Relaxed structures from a DFT study of interstitial As at the perfect 60° dislocation in Si (Fd-3m)

They can include metastable forms and reference structures, such as a clean host or a free molecule. Learned potentials proposed many of the starting structures, and made any amorphous part.

The defect in the dipole's cell (AsSi576, charge -3), relaxed in r2SCAN:
577
Lattice="18.2425 -18.9558 -1.0481 21.6862 18.9558 0.6063 0 0 15.3992" pbc="T T T"
Si 23.816 -0.401 -0.183
Si 25.964 0.433 -0.207
Si 17.605 -2.764 -0.062
Si 19.872 -16.203 0.019
Si 22.142 -15.393 0.027
Si 22.242 -5.927 0.048
Si 15.458 -3.601 0.006
Si 22.04 -3.564 -0.017
Si 24.226 -2.745 0.011
Si 15.528 -15.444 0.075
Si 15.662 -13.092 0.14
Si 22.299 -13.028 0.073
Si 17.865 -12.257 0.092
Si 24.564 -12.26 0.111
Si 17.894 -9.898 0.109
Si 24.6 -9.87 0.106
Si 20.101 -9.089 0.083
Si 13.492 -6.84 0.146
Si 20.036 -6.728 0.051
Si 26.835 -6.644 0.112
Si 15.631 -5.954 0.087
Si 29.079 -3.31 0.09
Si 11.282 -3.185 0.139
Si 13.543 -9.158 0.178
Si 26.852 -9.067 0.162
Si 29.088 -5.754 0.175
Si 11.342 -9.886 0.347
Si 31.55 -2.619 0.341
Si 10.883 -0.935 0.326
Si 9.117 -6.145 0.482
Si 38.861 -0.439 0.537
Si 32.277 -0.318 0.461
Si 34.558 0.393 0.528
Si 6.902 -6.787 0.605
Si 9.127 -3.857 0.587
Si 34.993 2.728 0.739
Si 4.975 -2.738 0.758
Si 30.82 3.842 0.904
Si 33.039 6.764 0.887
Si 5.434 -0.405 0.971
Si 7.704 0.321 1.034
Si 1.186 0.415 0.988
Si 30.822 6.125 1.01
Si 29.088 0.884 1.118
Si 8.412 2.626 1.133
Si 28.596 9.861 1.143
Si 28.669 3.132 1.324
Si 10.844 3.298 1.339
Si 10.848 5.751 1.293
Si 26.45 6.799 1.332
Si 13.087 9.067 1.308
Si 26.399 9.12 1.306
Si 17.677 5.908 1.431
Si 24.302 5.926 1.395
Si 13.096 6.642 1.355
Si 19.89 6.703 1.43
Si 19.834 9.065 1.401
Si 15.341 9.866 1.37
Si 22.046 9.87 1.377
Si 22.088 12.229 1.398
Si 15.387 12.261 1.364
Si 17.665 13.016 1.415
Si 24.292 13.066 1.351
Si 24.447 15.418 1.423
Si 15.619 2.725 1.492
Si 22.313 2.745 1.541
Si 17.828 3.544 1.512
Si 24.468 3.574 1.474
Si 17.89 15.378 1.491
Si 20.153 16.181 1.495
Si 13.964 -0.458 1.671
Si 20.529 -0.413 1.725
Si 27.202 -0.29 1.738
Si 16.102 0.387 1.659
Si 22.71 0.403 1.731
Si 18.719 -3.572 1.886
Si 25.53 -3.493 1.929
Si 14.352 -2.811 1.922
Si 20.894 -2.763 1.879
Si 16.569 -16.252 1.978
Si 18.799 -15.402 1.952
Si 18.957 -13.044 2.005
Si 21.19 -12.233 1.998
Si 21.228 -9.868 2.006
Si 16.796 -9.106 2.039
Si 23.463 -9.074 2.02
Si 16.727 -6.753 2.013
Si 23.416 -6.696 1.981
Si 18.908 -5.932 1.967
Si 25.649 -5.877 2.015
Si 12.344 -3.914 2.044
Si 27.785 -2.61 1.971
Si 14.593 -12.276 2.073
Si 14.614 -9.938 2.099
Si 27.98 -9.913 2.106
Si 30.228 -6.615 2.126
Si 12.425 -6.196 2.123
Si 32.517 -5.878 2.24
Si 10.235 -9.168 2.31
Si 32.642 -3.493 2.28
Si 34.998 -2.768 2.349
Si 31.198 0.697 2.279
Si 10.219 -6.867 2.368
Si 8.113 -2.947 2.547
Si 35.543 -0.444 2.45
Si 37.808 0.37 2.466
Si 5.856 -5.961 2.554
Si 5.927 -3.631 2.648
Si 33.984 3.598 2.68
Si 10.838 -0.902 2.772
Si 31.774 2.926 2.769
Si 34.072 5.931 2.781
Si 2.22 -0.402 2.911
Si 4.489 0.418 2.944
Si 8.562 -0.662 2.953
Si 4.985 2.749 2.998
Si 29.725 6.822 2.984
Si 29.695 9.125 3.042
Si 7.317 3.478 3.061
Si 7.437 5.866 3.092
Si 27.562 6.027 3.239
Si 9.718 6.61 3.195
Si 11.965 9.91 3.215
Si 25.31 9.926 3.225
Si 12.149 2.627 3.319
Si 14.286 5.877 3.302
Si 16.519 6.69 3.342
Si 23.196 6.72 3.318
Si 16.477 9.069 3.306
Si 23.137 9.074 3.294
Si 18.717 9.85 3.326
Si 18.767 12.216 3.338
Si 25.337 12.255 3.259
Si 21.005 13.019 3.335
Si 25.573 2.787 3.414
Si 14.394 3.494 3.381
Si 21.175 3.554 3.444
Si 27.67 3.699 3.36
Si 21.01 5.911 3.361
Si 21.205 15.375 3.406
Si 23.433 16.222 3.381
Si 12.679 0.305 3.499
Si 18.99 2.747 3.458
Si 17.208 -0.424 3.626
Si 19.372 0.4 3.618
Si 23.931 -0.391 3.675
Si 26.109 0.476 3.677
Si 15.454 -3.609 3.849
Si 22.092 -3.553 3.806
Si 17.592 -2.771 3.79
Si 24.313 -2.741 3.826
Si 19.867 -16.201 3.863
Si 15.504 -15.448 3.907
Si 22.135 -15.383 3.872
Si 22.298 -13.022 3.92
Si 17.861 -12.26 3.937
Si 20.104 -9.086 3.928
Si 20.043 -6.722 3.894
Si 15.625 -5.964 3.941
Si 22.254 -5.92 3.891
Si 11.206 -3.003 3.856
Si 15.653 -13.092 3.976
Si 24.563 -12.254 3.957
Si 17.895 -9.899 3.955
Si 24.603 -9.865 3.953
Si 26.854 -9.065 4.011
Si 13.501 -6.884 4.05
Si 26.84 -6.642 3.963
Si 29.091 -5.757 4.024
Si 29.079 -3.308 3.972
Si 13.542 -9.195 4.056
Si 11.337 -9.917 4.201
Si 31.518 -2.647 4.201
Si 32.088 -0.312 4.225
Si 9.126 -6.097 4.321
Si 34.438 0.394 4.337
Si 6.912 -6.758 4.449
Si 9.12 -3.796 4.414
Si 38.84 -0.449 4.374
Si 5.011 -2.74 4.621
Si 34.959 2.719 4.57
Si 33.026 6.729 4.743
Si 1.152 0.422 4.821
Si 30.822 3.767 4.781
Si 5.547 -0.418 4.86
Si 30.811 6.068 4.869
Si 7.882 0.298 4.972
Si 8.447 2.633 4.992
Si 28.598 9.887 4.99
Si 10.854 5.754 5.147
Si 26.436 6.842 5.13
Si 26.394 9.155 5.128
Si 10.86 3.304 5.198
Si 24.303 5.934 5.238
Si 13.1 6.64 5.207
Si 13.089 9.063 5.161
Si 15.341 9.859 5.223
Si 22.047 9.866 5.227
Si 15.386 12.25 5.224
Si 22.092 12.225 5.247
Si 24.3 13.058 5.21
Si 15.608 2.724 5.34
Si 28.733 2.962 5.324
Si 24.458 3.579 5.326
Si 17.673 5.904 5.281
Si 19.888 6.698 5.283
Si 19.835 9.061 5.251
Si 17.657 13.008 5.264
Si 17.835 15.37 5.318
Si 24.479 15.412 5.28
Si 20.114 16.176 5.326
Si 22.305 2.751 5.379
Si 17.825 3.538 5.363
Si 13.831 -0.504 5.495
Si 20.542 -0.412 5.548
Si 15.998 0.375 5.494
Si 22.71 0.409 5.54
Si 18.72 -3.577 5.716
Si 20.893 -2.765 5.691
Si 27.257 -0.324 5.683
Si 16.548 -16.249 5.816
Si 18.786 -15.408 5.794
Si 21.185 -12.238 5.847
Si 23.41 -6.702 5.83
Si 18.913 -5.935 5.812
Si 12.273 -3.747 5.811
Si 25.522 -3.505 5.785
Si 14.355 -2.815 5.764
Si 18.95 -13.048 5.853
Si 14.609 -12.292 5.927
Si 21.224 -9.872 5.854
Si 16.8 -9.106 5.887
Si 23.459 -9.08 5.869
Si 16.734 -6.751 5.86
Si 12.377 -6.072 5.94
Si 25.644 -5.887 5.868
Si 27.782 -2.647 5.861
Si 14.63 -9.965 5.957
Si 27.98 -9.91 5.957
Si 30.228 -6.612 5.98
Si 10.237 -9.153 6.149
Si 32.516 -5.87 6.092
Si 10.21 -6.849 6.207
Si 32.633 -3.481 6.156
Si 34.992 -2.766 6.199
Si 31.395 0.634 6.25
Si 35.494 -0.434 6.262
Si 37.781 0.372 6.29
Si 5.872 -5.956 6.411
Si 8.173 -2.947 6.425
Si 29.111 0.866 6.423
Si 5.969 -3.623 6.515
Si 34.027 3.603 6.543
Si 31.836 2.919 6.646
Si 34.087 5.932 6.635
Si 2.201 -0.398 6.72
Si 4.449 0.432 6.742
Si 4.986 2.755 6.833
Si 29.717 6.833 6.823
Si 8.765 -0.722 6.913
Si 7.318 3.494 6.898
Si 7.437 5.876 6.935
Si 29.699 9.136 6.881
Si 9.718 6.616 7.043
Si 27.588 3.871 7.135
Si 27.51 6.155 7.06
Si 23.142 9.074 7.146
Si 11.966 9.912 7.065
Si 25.326 9.903 7.087
Si 25.353 12.242 7.116
Si 12.151 2.594 7.179
Si 14.39 3.482 7.235
Si 14.283 5.867 7.154
Si 21.018 5.908 7.212
Si 16.516 6.682 7.193
Si 23.205 6.721 7.17
Si 16.477 9.06 7.155
Si 18.715 9.846 7.173
Si 18.766 12.21 7.183
Si 21.002 13.014 7.178
Si 21.204 15.37 7.222
Si 23.423 16.226 7.203
Si 18.996 2.745 7.308
Si 25.566 2.784 7.253
Si 21.184 3.548 7.298
Si 17.21 -0.421 7.44
Si 12.743 0.277 7.425
Si 19.388 0.397 7.447
Si 23.813 -0.397 7.506
Si 25.964 0.438 7.509
Si 22.028 -3.569 7.627
Si 17.604 -2.765 7.631
Si 24.208 -2.747 7.623
Si 19.871 -16.205 7.703
Si 22.141 -15.394 7.717
Si 20.032 -6.731 7.743
Si 22.237 -5.931 7.736
Si 15.458 -3.603 7.703
Si 15.519 -15.448 7.769
Si 15.658 -13.096 7.836
Si 22.297 -13.03 7.768
Si 17.861 -12.26 7.787
Si 24.563 -12.263 7.807
Si 17.892 -9.901 7.804
Si 24.599 -9.872 7.804
Si 20.098 -9.092 7.777
Si 13.49 -6.844 7.845
Si 26.833 -6.649 7.816
Si 15.63 -5.957 7.784
Si 11.283 -3.185 7.844
Si 13.54 -9.163 7.876
Si 26.85 -9.07 7.862
Si 29.085 -5.761 7.877
Si 29.069 -3.317 7.863
Si 11.339 -9.894 8.044
Si 10.884 -0.935 8.029
Si 31.541 -2.635 8.106
Si 9.117 -6.144 8.184
Si 38.859 -0.44 8.197
Si 32.256 -0.338 8.18
Si 34.538 0.385 8.234
Si 6.902 -6.787 8.306
Si 9.128 -3.856 8.291
Si 34.983 2.722 8.439
Si 4.975 -2.738 8.454
Si 30.817 3.81 8.612
Si 33.033 6.754 8.583
Si 5.435 -0.405 8.665
Si 7.705 0.32 8.732
Si 1.185 0.413 8.663
Si 30.818 6.1 8.707
Si 8.412 2.626 8.83
Si 28.596 9.861 8.844
Si 29.074 0.869 8.876
Si 28.653 3.121 9.036
Si 10.844 3.296 9.039
Si 10.848 5.75 8.992
Si 26.447 6.805 9.038
Si 13.09 9.061 9.009
Si 26.397 9.125 9.009
Si 24.291 13.066 9.048
Si 17.677 5.908 9.13
Si 24.302 5.925 9.096
Si 13.097 6.637 9.055
Si 19.89 6.702 9.13
Si 19.834 9.064 9.099
Si 15.344 9.859 9.07
Si 22.046 9.87 9.076
Si 22.088 12.228 9.093
Si 15.391 12.251 9.071
Si 17.668 13.013 9.109
Si 17.902 15.375 9.133
Si 24.447 15.418 9.114
Si 15.621 2.723 9.192
Si 22.314 2.743 9.24
Si 17.83 3.543 9.212
Si 24.469 3.572 9.177
Si 20.162 16.179 9.154
Si 13.967 -0.46 9.372
Si 20.528 -0.415 9.419
Si 16.106 0.385 9.359
Si 22.708 0.4 9.429
Si 27.172 -0.321 9.451
Si 18.808 -15.404 9.641
Si 18.729 -3.571 9.573
Si 25.363 -3.53 9.556
Si 14.359 -2.813 9.624
Si 20.908 -2.764 9.556
Si 27.548 -2.689 9.6
Si 16.582 -16.245 9.665
Si 18.956 -13.045 9.7
Si 21.187 -12.241 9.694
Si 21.217 -9.878 9.702
Si 16.798 -9.105 9.736
Si 23.448 -9.091 9.716
Si 16.728 -6.751 9.709
Si 23.39 -6.717 9.675
Si 18.91 -5.932 9.663
Si 25.61 -5.902 9.704
Si 12.349 -3.914 9.746
Si 14.596 -12.274 9.77
Si 14.616 -9.937 9.796
Si 27.978 -9.914 9.807
Si 30.234 -6.612 9.823
Si 12.426 -6.197 9.823
Si 32.794 -3.5 9.949
Si 10.236 -9.172 10.008
Si 32.538 -5.876 9.95
Si 35.101 -2.771 10.014
Si 31.206 0.625 10.041
Si 10.22 -6.87 10.068
Si 35.602 -0.432 10.129
Si 37.85 0.371 10.141
Si 8.109 -2.946 10.249
Si 5.854 -5.959 10.254
Si 5.921 -3.629 10.349
Si 33.982 3.6 10.381
Si 10.838 -0.902 10.474
Si 31.777 2.893 10.474
Si 34.073 5.931 10.476
Si 2.213 -0.401 10.597
Si 4.485 0.416 10.636
Si 8.56 -0.662 10.653
Si 4.98 2.748 10.693
Si 29.727 6.813 10.681
Si 29.697 9.118 10.739
Si 7.314 3.476 10.757
Si 7.434 5.864 10.79
Si 27.561 6.026 10.942
Si 9.717 6.609 10.893
Si 11.968 9.912 10.913
Si 25.309 9.93 10.928
Si 12.149 2.626 11.019
Si 14.287 5.877 11.002
Si 16.521 6.688 11.043
Si 23.196 6.72 11.019
Si 16.48 9.067 11.007
Si 23.136 9.075 10.995
Si 18.719 9.852 11.024
Si 18.771 12.218 11.034
Si 25.334 12.259 10.96
Si 21.008 13.021 11.03
Si 25.572 2.78 11.118
Si 14.395 3.493 11.081
Si 21.178 3.552 11.145
Si 27.667 3.699 11.068
Si 21.01 5.91 11.062
Si 21.199 15.379 11.087
Si 23.43 16.222 11.07
Si 12.681 0.304 11.199
Si 18.993 2.745 11.159
Si 17.213 -0.426 11.327
Si 19.377 0.397 11.319
As 29.939 -1.668 11.449
Si 23.915 -0.397 11.377
Si 26.091 0.468 11.384
Si 15.47 -3.607 11.55
Si 22.066 -3.556 11.507
Si 17.613 -2.77 11.491
Si 24.269 -2.751 11.523
Si 19.864 -16.203 11.562
Si 15.572 -15.393 11.605
Si 22.132 -15.392 11.571
Si 22.288 -13.032 11.619
Si 17.882 -12.24 11.636
Si 20.108 -9.082 11.628
Si 20.04 -6.72 11.594
Si 15.631 -5.963 11.641
Si 22.248 -5.923 11.591
Si 28.542 -3.496 11.59
Si 11.207 -3.004 11.556
Si 15.681 -13.053 11.676
Si 24.551 -12.271 11.656
Si 17.902 -9.886 11.655
Si 24.579 -9.889 11.652
Si 26.823 -9.095 11.709
Si 13.505 -6.883 11.749
Si 26.786 -6.689 11.659
Si 29.025 -5.833 11.707
Si 13.545 -9.195 11.755
Si 11.339 -9.918 11.899
Si 32.047 -2.44 11.897
Si 9.126 -6.098 12.02
Si 32.437 -0.137 11.953
Si 6.912 -6.759 12.146
Si 9.12 -3.797 12.113
Si 38.853 -0.444 12.071
Si 34.669 0.53 12.053
Si 5 -2.739 12.323
Si 35.047 2.825 12.273
Si 33.028 6.728 12.441
Si 1.163 0.418 12.519
Si 30.828 3.762 12.478
Si 5.536 -0.416 12.56
Si 30.813 6.062 12.568
Si 7.876 0.298 12.671
Si 8.442 2.632 12.692
Si 28.599 9.886 12.686
Si 10.853 5.755 12.847
Si 26.436 6.842 12.832
Si 26.394 9.155 12.829
Si 10.858 3.304 12.897
Si 24.303 5.932 12.939
Si 13.1 6.642 12.907
Si 13.09 9.067 12.86
Si 15.345 9.86 12.925
Si 22.047 9.871 12.928
Si 15.401 12.249 12.926
Si 22.09 12.231 12.948
Si 24.298 13.063 12.911
Si 15.61 2.724 13.04
Si 28.745 2.935 13.014
Si 24.458 3.577 13.027
Si 17.674 5.904 12.982
Si 19.889 6.7 12.983
Si 19.834 9.064 12.952
Si 17.671 13.009 12.965
Si 17.873 15.371 13.018
Si 24.463 15.418 12.982
Si 20.139 16.178 13.027
Si 22.306 2.748 13.083
Si 17.826 3.537 13.063
Si 13.834 -0.504 13.195
Si 16 0.374 13.194
Si 22.707 0.404 13.247
Si 20.541 -0.415 13.255
Si 18.735 -3.574 13.431
Si 20.911 -2.764 13.417
Si 27.252 -0.351 13.369
Si 16.568 -16.239 13.523
Si 18.801 -15.406 13.503
Si 21.185 -12.242 13.55
Si 23.394 -6.716 13.534
Si 18.919 -5.932 13.517
Si 12.277 -3.747 13.508
Si 25.401 -3.527 13.535
Si 14.361 -2.815 13.461
Si 18.953 -13.047 13.556
Si 14.62 -12.281 13.629
Si 21.217 -9.877 13.557
Si 16.806 -9.1 13.589
Si 23.449 -9.091 13.571
Si 16.738 -6.746 13.563
Si 12.379 -6.073 13.638
Si 25.618 -5.902 13.573
Si 27.611 -2.701 13.573
Si 14.636 -9.956 13.659
Si 27.977 -9.907 13.654
Si 30.224 -6.594 13.67
Si 10.239 -9.154 13.848
Si 32.525 -5.847 13.778
Si 10.211 -6.85 13.906
Si 32.761 -3.458 13.881
Si 35.078 -2.757 13.924
Si 31.464 0.661 13.925
Si 35.571 -0.418 13.984
Si 37.834 0.376 14.013
Si 29.158 0.804 14.05
Si 5.871 -5.955 14.109
Si 8.169 -2.946 14.123
Si 5.965 -3.622 14.214
Si 34.045 3.627 14.248
Si 34.096 5.95 14.338
Si 2.192 -0.396 14.433
Si 4.444 0.43 14.449
Si 31.852 2.944 14.353
Si 4.98 2.754 14.538
Si 29.718 6.835 14.519
Si 8.761 -0.721 14.612
Si 7.315 3.492 14.6
Si 7.434 5.875 14.637
Si 29.699 9.137 14.578
Si 9.717 6.617 14.743
Si 27.596 3.854 14.82
Si 27.516 6.141 14.754
Si 23.141 9.077 14.845
Si 11.965 9.923 14.762
Si 25.326 9.905 14.786
Si 25.352 12.245 14.816
Si 12.15 2.595 14.878
Si 14.39 3.484 14.934
Si 14.282 5.87 14.854
Si 21.018 5.909 14.912
Si 16.517 6.683 14.894
Si 23.205 6.723 14.869
Si 16.478 9.062 14.858
Si 18.715 9.849 14.876
Si 18.769 12.215 14.889
Si 21.004 13.019 14.883
Si 21.192 15.376 14.945
Si 23.415 16.227 14.917
Si 18.996 2.745 15.009
Si 25.568 2.781 14.955
Si 21.183 3.549 14.998
Si 17.211 -0.42 15.143
Si 12.742 0.278 15.123
Si 19.388 0.398 15.151
